First-principles data

A neutral Zr-on-Ga antisite defect in cubic ZrFeRhGa [No. 216] (32-site supercell, all Δμ = 0 relative to the elemental phases) was studied in WC (remark: doubtful: it includes the strain energy of another functional's geometry), where its formation energy E_f equals 0.90 eV. Al2NP [R3m] was studied in MACE-MPA-0 (machine-learned potential) (remark: without LO-TO splitting), where its top zone-centre optical mode equals 638 cm^-1.